First-principles data

According to PBEsol, the point defect Si_Mo in BaMoO4 (C2/c) (1 in 4) has a net spin moment of the cell of 2 μB and a largest spin moment on one atom of 0.407 μB.
According to HSE06, the point defect Cu_i^{0} in LaAuS2 (Pbcm) (32-atom cell) (remark: doubtful) has a net spin moment of the cell of 0.244 μB and a largest spin moment on one atom of 0.008 μB.
At the LDA level, the point defect Sc_Co^{0} in Sc2CoSnO6 (R3) (40-atom cell) shows a net spin moment of the cell of 8 μB and a largest spin moment on one atom of 2.363 μB.
According to PBEsol+SOC, the point defect V_Ge^{0} in CoGeTe (Pbca) (24-atom cell) (remark: doubtful: the moment doesn't fit the electron count, so bands are partly filled on this k-mesh) has a net spin moment of the cell of 1.693 μB, a largest spin moment on one atom of 0.743 μB and a largest orbital moment on one atom, in size of 0.057 μB.
At the r2SCAN level, the point defect Si_P in monoclinic LiBaPO4 (1 in 6) shows a net spin moment of the cell of 1 μB and a largest spin moment on one atom of 0.381 μB.
At the LDA level, the point defect S_Se in CrSeI (P21/m) (1 in 8) shows a net spin moment of the cell of 24 μB and a largest spin moment on one atom of 3.323 μB.
At the HSE06 level, the point defect Lu_Ba in tetragonal BaWO4 (1 in 4) (remark: doubtful) shows a net spin moment of the cell of 1 μB.
According to OFR2, the point defect Hf_Ca in CaAl4O7 (C2/c) (1 in 4) (remark: doubtful: the moment doesn't fit the electron count, so bands are partly filled on this k-mesh) has a net spin moment of the cell of 0.889 μB and a largest spin moment on one atom of 0.618 μB.
According to r2SCAN+D3(BJ)-ATM, the point defect P_S (site 4 of 4) in W3MoS4Se2Te2 (P3m1) (1 in 16) (remark: doubtful) has a net spin moment of the cell of 0.248 μB and a largest spin moment on one atom of 0.023 μB.
At the PBEsol level, the point defect I_Se in CsCuCdSe2 (Cmme) (1 in 12) (remark: doubtful: the moment doesn't fit the electron count, so bands are partly filled on this k-mesh) shows a net spin moment of the cell of 0.667 μB and a largest spin moment on one atom of 0.077 μB.
At the r2SCAN level, a neutral As vacancy (site 2 of 2) in YScAs2O8 (I-4m2) (36-atom cell) shows a net spin moment of the cell of 1 μB and a largest spin moment on one atom of 0.230 μB.
According to r2SCAN, the point defect Si_Sb in K4Cu2SbBi (Amm2) (1 in 4) has a net spin moment of the cell of 1 μB and a largest spin moment on one atom of 0.163 μB.
At the WC level, the point defect Co_Al in chalcopyrite CuAlTe2 (1 in 8) shows a net spin moment of the cell of 2.081 μB and a largest spin moment on one atom of 1.945 μB.
At the PBEsol level, the point defect V_P^{0} in KH3Cu2P2O8F2 (C2/m) (36-atom cell) shows a net spin moment of the cell of 5 μB and a largest spin moment on one atom of 0.849 μB.
At the PBEsol level, the point defect Ca_Sc^{0} (site 1 of 2) in CaSc2MoO6 (R3) (40-atom cell) shows a net spin moment of the cell of 7 μB and a largest spin moment on one atom of 1.031 μB.
According to rSCAN, the point defect O_Cl in Hg3AsS4Cl (P63mc) (1 in 4) has a net spin moment of the cell of 1 μB and a largest spin moment on one atom of 0.149 μB.
At the r2SCAN level, the point defect V_As^{0} (site 3 of 4) in ordered InP0.5As0.5 (P3m1) (48-atom cell) (remark: doubtful) shows a net spin moment of the cell of 0.971 μB.
At the r2SCAN+rVV10 level, Be substituting for Si in Zn2SiO4 (I-42d) (1 in 6) shows a net spin moment of the cell of 2 μB and a largest spin moment on one atom of 0.354 μB.
At the N12 level, the point defect O_P (site 2 of 2) in Al2NP (P3m1) (1 in 8) (remark: doubtful) shows a net spin moment of the cell of 0.222 μB and a largest spin moment on one atom of 0.008 μB.
At the r2SCAN level, the point defect Cl_N in Ti3InN (Pm-3m) (11.1% Cl) (remark: doubtful: the moment doesn't fit the electron count, so bands are partly filled on this k-mesh) shows a net spin moment of the cell of 15.56 μB and a largest spin moment on one atom of 0.432 μB.
At the HSE06 level, the point defect H_i^{0} in NaCaIrH6 (F-43m) (72-atom cell) (remark: doubtful) shows a net spin moment of the cell of 0.250 μB and a largest spin moment on one atom of 0.026 μB.
At the vdW-DF-cx level, the point defect Sb_Pb in YCuPbS3 (Pnma) (1 in 8) shows a net spin moment of the cell of 1 μB and a largest spin moment on one atom of 0.618 μB.
According to r2SCAN, Sn substituting for Al in Co2FeAl (Fm-3m) (1 in 8) has a net spin moment of the cell of 41.07 μB and a largest spin moment on one atom of 2.997 μB.
At the TASK level, the point defect Ir_Nb in fergusonite LaNbO4 (C2/c) (1 in 4) shows a net spin moment of the cell of 2.002 μB and a largest spin moment on one atom of 1.188 μB.